DFT results

* rearranged, initially bare monoclinic ZrO<sub>2</sub>(001) surface in which 8.4 O atoms per nm² have each been replaced by 2 F, A = 1.07 nm² per surface cell: r²SCAN+rVV10 (remark: a rebuilt layer, which a real surface needn't reach) E<sub>VBM</sub> − E<sub>vac</sub> for the upper half of the slab -9.61 eV, lowest empty level of the top half of the slab, measured from vacuum -4.92 eV